{"compound": "orthorhombic Au4Bi2S", "space_group": "Cmcm, no. 63", "method": "r2SCAN+rVV10", "cell volume per atom [Å3/atom]": 22.2}
{"compound": "PdGeSb2S6", "space_group": "C2/m", "method": "r2SCAN+rVV10", "density [g/cc]": 4.06, "formation energy with respect to competing phases [meV/atom]": 62, "cohesive energy of the solid [eV per atom]": 3.57}
{"compound": "cryolite-type K3DyF6", "method": "r2SCAN meta-GGA", "formation energy per atom [eV per atom]": -3.59}
{"compound": "triclinic Al2ZrO5", "space_group": "P-1, no. 2", "method": "HSE06 hybrid DFT", "calculated band gap [eV]": 5.74}
{"compound": "triclinic K2Co2Si2O7(O2)", "space_group": "P-1, no. 2", "method": "r2SCAN meta-GGA", "maximum local magnetic moment [μ_B]": 2.71, "magnetization [T]": 0.00, "energy of the lowest non-ferromagnetic order relative to the ferromagnetic state [meV per magnetic atom]": -40.7}
{"compound": "rhombohedral V2Se3", "space_group": "R-3c, no. 167", "method": "r2SCAN+rVV10", "remark": "the magnetic order is undecided", "net magnetic moment μ [μ_B/atom]": 0.80}
{"compound": "orthorhombic BaMgSb2 (401)", "space_group": "Pnma, no. 62", "method": "r2SCAN+rVV10", "surface energy γ [J/m²]": 0.60}
{"compound": "orthorhombic La3Rh2Pt", "space_group": "Pnma, no. 62", "method": "r2SCAN meta-GGA", "density [g/cc]": 9.34, "formation energy with respect to competing phases [meV/atom]": 34, "cohesive energy of the solid [eV per atom]": 5.66, "density of states at the Fermi energy [per eV per atom]": 0.56}